DFT results

Calculations on a nanosheet of Pt2Se6Sn with GLLB-SC yield a theoretical direct gap Eg,dir of 1.990 eV.
Calculations on HfMoN2 (space group P-6m2, hexagonal) (+0.75% shear deformation between [11-20] and [0001]) with DFT (LDA) yield an average DOS within approximately ±0.2 eV of the Fermi level of 0.288 states/eV per atom, an avg. Fermi velocity vF of 2.573 10⁵ m/s, a strain energy Es of 0.394 meV/atom and a shearing stress (τ) of 1.589 GPa.
With PET-OMat-S+D3(BJ) (machine-learned potential), we obtain for K2Li3GaO4 (space group P21/c) (+0.8% biaxial strain in the (001) plane) a cell volume per atom of 12.3 Å³/atom.
Calculations on a nanosheet of GaSe (biaxially strained in plane by +2%) with DFT (LDA) yield an ionization energy of 5.94 eV.